{"formula": "MoSSe", "sg": "P6₃mc", "case": "+2.4% isotropic strain within the (0001) plane", "xc": "MACE-MPA-0+D3(BJ) (machine-learned potential)", "minimum optical phonon frequency ω_min at the Γ point (imaginary modes negative) [cm⁻¹]": 22.17}
{"formula": "PbSi₂N₄", "sg": "Imma", "xc": "PBEsol", "minimum optical phonon frequency ω_min at the Γ point (imaginary modes negative) [cm⁻¹]": 42.76}
{"formula": "CaGaGeH", "sg": "P3m1", "case": "+2% isotropic strain within the (0001) plane", "xc": "PBEsol", "minimum optical phonon frequency ω_min at the Γ point (imaginary modes negative) [cm⁻¹]": 138.6}
{"formula": "MgZnO₂", "sg": "Cmmm", "case": "-1.6% isotropic strain within the (001) plane", "xc": "rigid-ion Morse (force field)", "minimum optical phonon frequency ω_min at the Γ point (imaginary modes negative) [cm⁻¹]": 60.57}
{"formula": "Au₂InSn₂Sb", "sg": "P4̄m2", "xc": "MACE-MPA-0 (machine-learned potential)", "minimum optical phonon frequency ω_min at the Γ point (imaginary modes negative) [cm⁻¹]": 33.87}
{"formula": "Li₂Hf₂O₅", "sg": "P4/mmm", "xc": "LDA", "minimum optical phonon frequency ω_min at the Γ point (imaginary modes negative) [cm⁻¹]": -203.5}
{"formula": "monoclinic GaAlO₃", "case": "+2.4% isotropic strain within the (010) plane", "xc": "MACE-MPA-0+D3(BJ) (machine-learned potential)", "minimum optical phonon frequency ω_min at the Γ point (imaginary modes negative) [cm⁻¹]": 119.4}
{"formula": "Mg₂AlTaO₆", "sg": "P4/mmm", "xc": "PBE", "minimum optical phonon frequency ω_min at the Γ point (imaginary modes negative) [cm⁻¹]": -191.4, "average high-frequency dielectric constant": 4.477, "n_avg (long-wavelength limit, mean over directions)": 2.116, "Δn (ne − no)": -0.084}
{"formula": "rutile-type ruthenium(IV) oxide", "xc": "GFN1-xTB (tight binding)", "minimum optical phonon frequency ω_min at the Γ point (imaginary modes negative) [cm⁻¹]": 156.4}
{"formula": "La₄N₂Se₃", "sg": "Pnnm", "case": "cell parameters taken from La₄N₂S₃", "xc": "PBE", "minimum optical phonon frequency ω_min at the Γ point (imaginary modes negative) [cm⁻¹]": 27.39}
{"formula": "In₆SbAs₅", "sg": "P3m1", "xc": "MACE-MPA-0 (machine-learned potential)", "minimum optical phonon frequency ω_min at the Γ point (imaginary modes negative) [cm⁻¹]": 23.59}
{"formula": "Al₃AsSb₂", "sg": "P3m1", "xc": "PBEsol", "minimum optical phonon frequency ω_min at the Γ point (imaginary modes negative) [cm⁻¹]": 32.68}
{"formula": "BAlAsSb", "sg": "R3m", "xc": "PBE", "minimum optical phonon frequency ω_min at the Γ point (imaginary modes negative) [cm⁻¹]": 63.61}
{"formula": "RhCu₂Al₃", "sg": "Fmm2", "xc": "SevenNet-l3i5 (machine-learned potential)", "minimum optical phonon frequency ω_min at the Γ point (imaginary modes negative) [cm⁻¹]": -57.81}
{"formula": "P₂Se₃ (diphosphorus triselenide)", "sg": "R3̄m", "xc": "r²SCAN+rVV10", "minimum optical phonon frequency ω_min at the Γ point (imaginary modes negative) [cm⁻¹]": -106.3}
{"formula": "CuAu-I ordered InGaAs₂", "case": "-0.75% isotropic strain within the (001) plane", "xc": "vdW-DF-C09", "minimum optical phonon frequency ω_min at the Γ point (imaginary modes negative) [cm⁻¹]": 58.66}
{"formula": "tetradymite-type Sb₂SeTe₂", "xc": "PET-OMAD-S+D3(BJ) (machine-learned potential)", "minimum optical phonon frequency ω_min at the Γ point (imaginary modes negative) [cm⁻¹]": 53.32}
{"formula": "Sr₂LaTaAs₄", "sg": "C2/m", "xc": "MACE-MPA-0 (machine-learned potential)", "minimum optical phonon frequency ω_min at the Γ point (imaginary modes negative) [cm⁻¹]": 24.22}
{"formula": "NaBeSb", "sg": "P6₃/mmc", "case": "-1.6% isotropic strain within the (0001) plane", "xc": "PBEsol", "minimum optical phonon frequency ω_min at the Γ point (imaginary modes negative) [cm⁻¹]": 49.09}
{"formula": "Cd₂SSe", "sg": "P4/mmm", "xc": "PBEsol", "minimum optical phonon frequency ω_min at the Γ point (imaginary modes negative) [cm⁻¹]": 50.58}
{"formula": "epsilon-hafnium dihydride", "xc": "MACE-MPA-0 (machine-learned potential)", "remark": "doubtful: it relaxed to a cell whose proportions differ from the given one's by over 8%", "minimum optical phonon frequency ω_min at the Γ point (imaginary modes negative) [cm⁻¹]": 963.6}
{"formula": "antiperovskite Ca₃SnO", "sg": "Pm3̄m", "xc": "MACE-MPA-0 (machine-learned potential)", "minimum optical phonon frequency ω_min at the Γ point (imaginary modes negative) [cm⁻¹]": 111.1}
{"formula": "tetragonal cesium superoxide", "case": "under biaxial strain of -3.6% in the (001) plane, other dimensions fixed", "xc": "r2SCAN", "minimum optical phonon frequency ω_min at the Γ point (imaginary modes negative) [cm⁻¹]": 162.5}
{"formula": "MgZnTe₂", "sg": "P3m1", "xc": "PBE", "minimum optical phonon frequency ω_min at the Γ point (imaginary modes negative) [cm⁻¹]": 39.80}